DFT results

Within HSE06, tetragonal NaYW2O8 (I-4) (on the lattice of NaBiW2O8) (remark: without LO-TO splitting) is found to have a top zone-centre optical mode of 941 cm-1.
Within MACE-MPA-0 (machine-learned potential), tetragonal lithium scandate (I-42d) is found to have a lowest optical phonon frequency at Γ (imaginary shown as negative) of 191.3 cm-1.
tetragonal AuInSb2 (P4/mmm) was studied in PBEsol, where its D(E) averaged from about 0.2 eV below to about 0.2 eV above EF equals 0.503 states/eV per atom, its single-crystal elastic constant C11 equals 43.41 GPa, its single-crystal elastic constant C12 equals 63.44 GPa, its single-crystal elastic constant C13 equals 42.84 GPa, its single-crystal elastic constant C33 equals 48.52 GPa and its single-crystal elastic constant C44 equals 6.73 GPa.
monoclinic SnCd3STe3 (Pm) (on the lattice of SnGe3STe3) was studied in N12, where its D(E) averaged from about 0.2 eV below to about 0.2 eV above EF equals 0.194 states/eV per atom.
Within r2SCAN, cubic K2TiRuF6 (Fm-3m) (remark: doubtful) is found to have an enthalpy of formation of -2.61 eV per atom.
Within SOGGA, Ba4Tl3InBi2As2 (Cm) (remark: doubtful) is found to have a conduction-band effective mass of 0.41 mₑ.
Within GFN1-xTB (tight binding), Ga3P2As (C2/m) is found to have an average volume per atom of 24.1 Å3/atom.
Within PBEsol, GaAl2Sb3 (Cmc21) is found to have an average volume per atom of 28.9 Å3/atom.
InGaAl2N4 (R-3m) was studied in r2SCAN, where its lowest optical phonon frequency at Γ (imaginary shown as negative) equals 119.9 cm-1, its average lattice thermal conductivity at room temperature equals 10.89 W/m-K, its phonon thermal conductivity κph in the plane normal to c at room temperature equals 11.98 W/m-K, its phonon thermal conductivity along the c-axis at room temperature equals 8.728 W/m-K and its orientation-averaged phonon thermal conductivity at room temperature for isotopically pure material equals 10.93 W/m-K.
Within PBEsol, NbAsS (Immm) is found to have an average volume per atom of 17.0 Å3/atom.
Within PET-OMAD-S (machine-learned potential), triclinic Pt4AsP6N (P1) is found to have a S-wave velocity of the polycrystalline material of 3.099 km/s and an elastic Debye temperature θD of 415.8 K.
Within PET-OMAD-S (machine-learned potential), orthorhombic YTiB4 (Pmmm) is found to have a bulk modulus K of 201 GPa.
Within HSE06, trigonal SbB3P2As2 (P3m1) (on the lattice of AlB3P2As2) is found to have a lowest optical phonon frequency at Γ (imaginary shown as negative) of -62.79 cm-1.
Within MACE-MPA-0 (machine-learned potential), Pb6ZnSTe6 (R3m) (remark: without LO-TO splitting) is found to have a top zone-centre optical mode of 210 cm-1.
Al5AsSb4 (Imm2) (at 2 GPa) was studied in r2SCAN (remark: without LO-TO splitting), where its top zone-centre optical mode equals 355 cm-1.
tetragonal Ni5InP (P4/mmm) was studied in PET-OMat-S (machine-learned potential), where its average volume per atom equals 12.5 Å3/atom.